Simulation summary

| Formula | Symmetry | Case | Theory | Remark | Result |
|---|---|---|---|---|---|
| (010)-oriented Rh6Mg5Te surface | Cmmm | 13.1 Å thick film | DFT (PBEsol) | - | D(E) averaged from about 0.2 eV below to about 0.2 eV above E_F 0.423 states/eV per atom |
| In5AgMg4 | P4/mmm | - | DFT-LDA | - | D(E) averaged from about 0.2 eV below to about 0.2 eV above E_F 0.340 states/eV per atom |
| (110)-oriented AlOs surface | Pm-3m | 12.7 Å thick film | DFT (PBEsol) | - | D(E) averaged from about 0.2 eV below to about 0.2 eV above E_F 0.878 states/eV per atom |
| AuAg | P-6m2 | (11-20) surface, 5.7 Å film | DFT (PBEsol) | - | D(E) averaged from about 0.2 eV below to about 0.2 eV above E_F 0.359 states/eV per atom |
| SnPt4 | I4/m | - | HSE06 hybrid DFT | - | D(E) averaged from about 0.2 eV below to about 0.2 eV above E_F 0.481 states/eV per atom |
| (110)-oriented AgVZr surface | P4/nmm | 8.6 Å thick film | r2SCAN+SOC | - | D(E) averaged from about 0.2 eV below to about 0.2 eV above E_F 1.085 states/eV per atom |
| Fe3Pt2Ni | P4/mmm | (101) surface, 10.3 Å film | HISS | - | D(E) averaged from about 0.2 eV below to about 0.2 eV above E_F 0.252 states/eV per atom; spin polarization around the Fermi energy -16.29 %; largest single-site spin moment (m_max) 3.504 μ_B |
| rutile-type WO2 | - | - | DFT (PBEsol) | - | D(E) averaged from about 0.2 eV below to about 0.2 eV above E_F 0.265 states/eV per atom |
| (11-20)-oriented IrBaO3 surface | P63mc | 11.4 Å thick film | HSE06 hybrid DFT | - | D(E) averaged from about 0.2 eV below to about 0.2 eV above E_F 0.146 states/eV per atom |
| (010)-oriented Sc6Sb5Te surface | C2/m | 6.2 Å thick film | HSE06 hybrid DFT | - | D(E) averaged from about 0.2 eV below to about 0.2 eV above E_F 0.403 states/eV per atom |
| AuCu3-type Al3U | - | - | HSEsol | not the ground state | D(E) averaged from about 0.2 eV below to about 0.2 eV above E_F 0.395 states/eV per atom; spin polarization around the Fermi energy 19.74 %; largest single-site spin moment (m_max) 2.318 μ_B |
| (100)-oriented SnLaSe surface | I4/mmm | 8.4 Å thick film | r2SCAN+SOC | - | D(E) averaged from about 0.2 eV below to about 0.2 eV above E_F 0.507 states/eV per atom |
| (110)-oriented Cu4Pt5W surface | P4/mmm | 5.9 Å thick film | DFT (PBEsol) | - | D(E) averaged from about 0.2 eV below to about 0.2 eV above E_F 0.816 states/eV per atom |
| (001)-oriented Ni3V2 surface | Cmcm | 6.1 Å thick film | r2SCAN meta-GGA | - | D(E) averaged from about 0.2 eV below to about 0.2 eV above E_F 0.969 states/eV per atom; spin polarization around the Fermi energy 23.94 %; largest single-site spin moment (m_max) 1.428 μ_B |
| (100)-oriented SnAlZn2Ba surface | I4mm | 11.5 Å thick film | HSE12+SOC | - | D(E) averaged from about 0.2 eV below to about 0.2 eV above E_F 0.240 states/eV per atom |
| (110)-oriented RuV2Ta surface | F-43m | 4.3 Å thick film | HSE06 hybrid DFT | doubtful | D(E) averaged from about 0.2 eV below to about 0.2 eV above E_F 0.677 states/eV per atom |